DFT results

Q: What does r2SCAN give for Ba$_2$BiAlO$_6$ (barium bismuth aluminum oxide) in Fm$\bar{3}$m?
A: The F$_{vib}$ including zero-point energy at 50 K is 54 meV per atom, the F$_{vib}$ including zero-point energy at 100 K is 52 meV per atom, the F$_{vib}$ including zero-point energy at 200 K is 40 meV per atom, the F$_{vib}$ including zero-point energy at 298 K is 21 meV per atom, the F$_{vib}$ including zero-point energy at 600 K is -79 meV per atom and the F$_{vib}$ including zero-point energy at 1000 K is -267 meV per atom.

Q: What does r2SCAN give for LaAlGe (lanthanum aluminum germanide) in I4$_1$md?
A: The F$_{vib}$ including zero-point energy at 50 K is 32 meV per atom, the F$_{vib}$ including zero-point energy at 100 K is 28 meV per atom, the F$_{vib}$ including zero-point energy at 200 K is 8 meV per atom, the F$_{vib}$ including zero-point energy at 298 K is -22 meV per atom, the F$_{vib}$ including zero-point energy at 600 K is -156 meV per atom and the F$_{vib}$ including zero-point energy at 1000 K is -394 meV per atom.

Q: What does r2SCAN+rVV10 give for Li$_2$B$_2$O$_4$(OH)$_4$ in P2$_1$/c?
A: The F$_{vib}$ including zero-point energy at 50 K is 156 meV per atom, the F$_{vib}$ including zero-point energy at 100 K is 156 meV per atom, the F$_{vib}$ including zero-point energy at 200 K is 151 meV per atom, the F$_{vib}$ including zero-point energy at 298 K is 143 meV per atom, the F$_{vib}$ including zero-point energy at 600 K is 91 meV per atom and the F$_{vib}$ including zero-point energy at 1000 K is -21 meV per atom.

Task: estimate the r2SCAN result for Zr6AlTe2 in P-62m.
Answer: F$_{vib}$ including zero-point energy at 50 K 29 meV per atom, F$_{vib}$ including zero-point energy at 100 K 25 meV per atom, F$_{vib}$ including zero-point energy at 200 K 4 meV per atom, F$_{vib}$ including zero-point energy at 298 K -27 meV per atom, F$_{vib}$ including zero-point energy at 600 K -167 meV per atom and F$_{vib}$ including zero-point energy at 1000 K -412 meV per atom

Task: estimate the r2SCAN+rVV10 result for YI$_3$ (yttrium iodide) in R$\bar{3}$.
Answer: F$_{vib}$ including zero-point energy at 50 K 14 meV per atom, F$_{vib}$ including zero-point energy at 100 K 5 meV per atom, F$_{vib}$ including zero-point energy at 200 K -30 meV per atom, F$_{vib}$ including zero-point energy at 298 K -76 meV per atom, F$_{vib}$ including zero-point energy at 600 K -264 meV per atom and F$_{vib}$ including zero-point energy at 1000 K -572 meV per atom

Task: estimate the r2SCAN result for BeCN$_2$ in I$\bar{4}$m2.
Answer: F$_{vib}$ including zero-point energy at 50 K 131 meV per atom, F$_{vib}$ including zero-point energy at 100 K 130 meV per atom, F$_{vib}$ including zero-point energy at 200 K 127 meV per atom, F$_{vib}$ including zero-point energy at 298 K 119 meV per atom, F$_{vib}$ including zero-point energy at 600 K 69 meV per atom and F$_{vib}$ including zero-point energy at 1000 K -44 meV per atom

Q: What does r2SCAN give for ZnTi(SO$_4$)$_3$ in R3c?
A: The F$_{vib}$ including zero-point energy at 50 K is 94 meV per atom, the F$_{vib}$ including zero-point energy at 100 K is 93 meV per atom, the F$_{vib}$ including zero-point energy at 200 K is 84 meV per atom, the F$_{vib}$ including zero-point energy at 298 K is 69 meV per atom, the F$_{vib}$ including zero-point energy at 600 K is -8 meV per atom and the F$_{vib}$ including zero-point energy at 1000 K is -160 meV per atom.

Task: estimate the r2SCAN result for Zn$_4$InGaO$_7$ (zinc indium gallium oxide) in P6$_3$/mmc.
Answer: F$_{vib}$ including zero-point energy at 50 K 62 meV per atom, F$_{vib}$ including zero-point energy at 100 K 60 meV per atom, F$_{vib}$ including zero-point energy at 200 K 50 meV per atom, F$_{vib}$ including zero-point energy at 298 K 33 meV per atom, F$_{vib}$ including zero-point energy at 600 K -57 meV per atom and F$_{vib}$ including zero-point energy at 1000 K -233 meV per atom

Task: estimate the r2SCAN result for ordered Hf$_{0.25}$Ti$_{0.75}$N in Pm$\bar{3}$m.
Answer: F$_{vib}$ including zero-point energy at 50 K 68 meV per atom, F$_{vib}$ including zero-point energy at 100 K 67 meV per atom, F$_{vib}$ including zero-point energy at 200 K 59 meV per atom, F$_{vib}$ including zero-point energy at 298 K 44 meV per atom, F$_{vib}$ including zero-point energy at 600 K -37 meV per atom and F$_{vib}$ including zero-point energy at 1000 K -200 meV per atom

Q: What does r2SCAN+rVV10 give for BiTeSe in C2/m?
A: The F$_{vib}$ including zero-point energy at 50 K is 16 meV per atom, the F$_{vib}$ including zero-point energy at 100 K is 7 meV per atom, the F$_{vib}$ including zero-point energy at 200 K is -25 meV per atom, the F$_{vib}$ including zero-point energy at 298 K is -69 meV per atom, the F$_{vib}$ including zero-point energy at 600 K is -248 meV per atom and the F$_{vib}$ including zero-point energy at 1000 K is -546 meV per atom.

Q: What does r2SCAN give for Ag$_5$(PO$_4$)Se in P4/nmm?
A: The F$_{vib}$ including zero-point energy at 50 K is 51 meV per atom, the F$_{vib}$ including zero-point energy at 100 K is 46 meV per atom, the F$_{vib}$ including zero-point energy at 200 K is 25 meV per atom, the F$_{vib}$ including zero-point energy at 298 K is -4 meV per atom, the F$_{vib}$ including zero-point energy at 600 K is -133 meV per atom and the F$_{vib}$ including zero-point energy at 1000 K is -361 meV per atom.

Q: What does r2SCAN give for Mn2VGa in Fm-3m?
A: The F$_{vib}$ including zero-point energy at 50 K is 34 meV per atom, the F$_{vib}$ including zero-point energy at 100 K is 32 meV per atom, the F$_{vib}$ including zero-point energy at 200 K is 16 meV per atom, the F$_{vib}$ including zero-point energy at 298 K is -10 meV per atom, the F$_{vib}$ including zero-point energy at 600 K is -133 meV per atom and the F$_{vib}$ including zero-point energy at 1000 K is -354 meV per atom.

Q: What does r2SCAN give for Li$_4$RuH$_6$ (lithium ruthenium hydride) in R$\bar{3}$c?
A: The F$_{vib}$ including zero-point energy at 50 K is 129 meV per atom, the F$_{vib}$ including zero-point energy at 100 K is 129 meV per atom, the F$_{vib}$ including zero-point energy at 200 K is 123 meV per atom, the F$_{vib}$ including zero-point energy at 298 K is 113 meV per atom, the F$_{vib}$ including zero-point energy at 600 K is 56 meV per atom and the F$_{vib}$ including zero-point energy at 1000 K is -65 meV per atom.

Task: estimate the r2SCAN+U result for Mn(SO$_2$)$_2$(AsF$_6$)$_2$ in Fdd2.
Answer: F$_{vib}$ including zero-point energy at 50 K 65 meV per atom, F$_{vib}$ including zero-point energy at 100 K 60 meV per atom, F$_{vib}$ including zero-point energy at 200 K 44 meV per atom, F$_{vib}$ including zero-point energy at 298 K 20 meV per atom, F$_{vib}$ including zero-point energy at 600 K -89 meV per atom and F$_{vib}$ including zero-point energy at 1000 K -290 meV per atom

Task: estimate the r2SCAN result for U2Co3Ge in P63/mmc.
Answer: F$_{vib}$ including zero-point energy at 50 K 30 meV per atom, F$_{vib}$ including zero-point energy at 100 K 26 meV per atom, F$_{vib}$ including zero-point energy at 200 K 6 meV per atom, F$_{vib}$ including zero-point energy at 298 K -24 meV per atom, F$_{vib}$ including zero-point energy at 600 K -161 meV per atom and F$_{vib}$ including zero-point energy at 1000 K -402 meV per atom

Q: What does r2SCAN give for intermetallic LaRhIn in P$\bar{6}$2m?
A: The F$_{vib}$ including zero-point energy at 50 K is 16 meV per atom, the F$_{vib}$ including zero-point energy at 100 K is 9 meV per atom, the F$_{vib}$ including zero-point energy at 200 K is -22 meV per atom, the F$_{vib}$ including zero-point energy at 298 K is -64 meV per atom, the F$_{vib}$ including zero-point energy at 600 K is -239 meV per atom and the F$_{vib}$ including zero-point energy at 1000 K is -530 meV per atom.

Q: What does r2SCAN give for Y$_3$BiO$_7$ (yttrium bismuth oxide) in P$\bar{1}$?
A: The F$_{vib}$ including zero-point energy at 50 K is 59 meV per atom, the F$_{vib}$ including zero-point energy at 100 K is 58 meV per atom, the F$_{vib}$ including zero-point energy at 200 K is 48 meV per atom, the F$_{vib}$ including zero-point energy at 298 K is 30 meV per atom, the F$_{vib}$ including zero-point energy at 600 K is -62 meV per atom and the F$_{vib}$ including zero-point energy at 1000 K is -241 meV per atom.

Task: estimate the r2SCAN+U result for BaSrMn$_2$O$_5$ (barium strontium manganese oxide) in P4/mmm.
Answer: F$_{vib}$ including zero-point energy at 50 K 56 meV per atom, F$_{vib}$ including zero-point energy at 100 K 55 meV per atom, F$_{vib}$ including zero-point energy at 200 K 45 meV per atom, F$_{vib}$ including zero-point energy at 298 K 27 meV per atom, F$_{vib}$ including zero-point energy at 600 K -68 meV per atom and F$_{vib}$ including zero-point energy at 1000 K -249 meV per atom

Task: estimate the r2SCAN+rVV10 result for intermetallic Sr$_2$CaBi$_2$ in P$\bar{3}$m1.
Answer: F$_{vib}$ including zero-point energy at 50 K 15 meV per atom, F$_{vib}$ including zero-point energy at 100 K 7 meV per atom, F$_{vib}$ including zero-point energy at 200 K -25 meV per atom, F$_{vib}$ including zero-point energy at 298 K -69 meV per atom, F$_{vib}$ including zero-point energy at 600 K -249 meV per atom and F$_{vib}$ including zero-point energy at 1000 K -548 meV per atom

Task: estimate the r2SCAN+rVV10 result for NbS$_2$Br$_2$ in C2/m.
Answer: F$_{vib}$ including zero-point energy at 50 K 39 meV per atom, F$_{vib}$ including zero-point energy at 100 K 35 meV per atom, F$_{vib}$ including zero-point energy at 200 K 17 meV per atom, F$_{vib}$ including zero-point energy at 298 K -10 meV per atom, F$_{vib}$ including zero-point energy at 600 K -136 meV per atom and F$_{vib}$ including zero-point energy at 1000 K -361 meV per atom

Q: What does r2SCAN give for Na4TlIn3O8 in R-3m?
A: The F$_{vib}$ including zero-point energy at 50 K is 52 meV per atom, the F$_{vib}$ including zero-point energy at 100 K is 50 meV per atom, the F$_{vib}$ including zero-point energy at 200 K is 40 meV per atom, the F$_{vib}$ including zero-point energy at 298 K is 20 meV per atom, the F$_{vib}$ including zero-point energy at 600 K is -78 meV per atom and the F$_{vib}$ including zero-point energy at 1000 K is -266 meV per atom.

Q: What does r2SCAN give for ordered BeTe$_{0.5}$Se$_{0.5}$ in I$\bar{4}$2d?
A: The F$_{vib}$ including zero-point energy at 50 K is 55 meV per atom, the F$_{vib}$ including zero-point energy at 100 K is 53 meV per atom, the F$_{vib}$ including zero-point energy at 200 K is 41 meV per atom, the F$_{vib}$ including zero-point energy at 298 K is 20 meV per atom, the F$_{vib}$ including zero-point energy at 600 K is -81 meV per atom and the F$_{vib}$ including zero-point energy at 1000 K is -273 meV per atom.

Q: What does r2SCAN give for TiTc in Pm-3m?
A: The F$_{vib}$ including zero-point energy at 50 K is 38 meV per atom, the F$_{vib}$ including zero-point energy at 100 K is 36 meV per atom, the F$_{vib}$ including zero-point energy at 200 K is 22 meV per atom, the F$_{vib}$ including zero-point energy at 298 K is -2 meV per atom, the F$_{vib}$ including zero-point energy at 600 K is -117 meV per atom and the F$_{vib}$ including zero-point energy at 1000 K is -329 meV per atom.

Task: estimate the r2SCAN result for Ta in P-421m.
Answer: F$_{vib}$ including zero-point energy at 50 K 23 meV per atom, F$_{vib}$ including zero-point energy at 100 K 18 meV per atom, F$_{vib}$ including zero-point energy at 200 K -5 meV per atom, F$_{vib}$ including zero-point energy at 298 K -41 meV per atom, F$_{vib}$ including zero-point energy at 600 K -192 meV per atom and F$_{vib}$ including zero-point energy at 1000 K -453 meV per atom

Task: estimate the r2SCAN result for full-Heusler ScNi$_2$Sn.
Answer: F$_{vib}$ including zero-point energy at 50 K 28 meV per atom, F$_{vib}$ including zero-point energy at 100 K 24 meV per atom, F$_{vib}$ including zero-point energy at 200 K 4 meV per atom, F$_{vib}$ including zero-point energy at 298 K -27 meV per atom, F$_{vib}$ including zero-point energy at 600 K -166 meV per atom and F$_{vib}$ including zero-point energy at 1000 K -410 meV per atom

Task: estimate the r2SCAN result for ε-Fe2N in P-31m.
Answer: F$_{vib}$ including zero-point energy at 50 K 54 meV per atom, F$_{vib}$ including zero-point energy at 100 K 52 meV per atom, F$_{vib}$ including zero-point energy at 200 K 41 meV per atom, F$_{vib}$ including zero-point energy at 298 K 22 meV per atom, F$_{vib}$ including zero-point energy at 600 K -76 meV per atom and F$_{vib}$ including zero-point energy at 1000 K -263 meV per atom

Task: estimate the r2SCAN result for intermetallic Er$_3$Ag$_3$Ga$_8$ in Immm.
Answer: F$_{vib}$ including zero-point energy at 50 K 23 meV per atom, F$_{vib}$ including zero-point energy at 100 K 17 meV per atom, F$_{vib}$ including zero-point energy at 200 K -7 meV per atom, F$_{vib}$ including zero-point energy at 298 K -43 meV per atom, F$_{vib}$ including zero-point energy at 600 K -198 meV per atom and F$_{vib}$ including zero-point energy at 1000 K -463 meV per atom

Q: What does r2SCAN give for YCuSe$_2$ (yttrium copper selenide) in P3m1?
A: The F$_{vib}$ including zero-point energy at 50 K is 25 meV per atom, the F$_{vib}$ including zero-point energy at 100 K is 20 meV per atom, the F$_{vib}$ including zero-point energy at 200 K is -3 meV per atom, the F$_{vib}$ including zero-point energy at 298 K is -37 meV per atom, the F$_{vib}$ including zero-point energy at 600 K is -185 meV per atom and the F$_{vib}$ including zero-point energy at 1000 K is -442 meV per atom.

Task: estimate the r2SCAN+U result for NiPtGeO6 in P-31c.
Answer: F$_{vib}$ including zero-point energy at 50 K 73 meV per atom, F$_{vib}$ including zero-point energy at 100 K 71 meV per atom, F$_{vib}$ including zero-point energy at 200 K 64 meV per atom, F$_{vib}$ including zero-point energy at 298 K 50 meV per atom, F$_{vib}$ including zero-point energy at 600 K -27 meV per atom and F$_{vib}$ including zero-point energy at 1000 K -185 meV per atom

Task: estimate the r2SCAN+rVV10 result for SrCuInTe$_3$ (strontium copper indium telluride) in P2$_1$/m.
Answer: F$_{vib}$ including zero-point energy at 50 K 17 meV per atom, F$_{vib}$ including zero-point energy at 100 K 10 meV per atom, F$_{vib}$ including zero-point energy at 200 K -20 meV per atom, F$_{vib}$ including zero-point energy at 298 K -62 meV per atom, F$_{vib}$ including zero-point energy at 600 K -235 meV per atom and F$_{vib}$ including zero-point energy at 1000 K -524 meV per atom

Q: What does r2SCAN+rVV10 give for Ba$_2$ZnBiP (barium zinc bismuth phosphide) in P2$_1$/m?
A: The F$_{vib}$ including zero-point energy at 50 K is 20 meV per atom, the F$_{vib}$ including zero-point energy at 100 K is 12 meV per atom, the F$_{vib}$ including zero-point energy at 200 K is -17 meV per atom, the F$_{vib}$ including zero-point energy at 298 K is -58 meV per atom, the F$_{vib}$ including zero-point energy at 600 K is -228 meV per atom and the F$_{vib}$ including zero-point energy at 1000 K is -513 meV per atom.

Q: What does r2SCAN give for ZnBeS2 in Pmn21?
A: The F$_{vib}$ including zero-point energy at 50 K is 56 meV per atom, the F$_{vib}$ including zero-point energy at 100 K is 54 meV per atom, the F$_{vib}$ including zero-point energy at 200 K is 44 meV per atom, the F$_{vib}$ including zero-point energy at 298 K is 25 meV per atom, the F$_{vib}$ including zero-point energy at 600 K is -70 meV per atom and the F$_{vib}$ including zero-point energy at 1000 K is -254 meV per atom.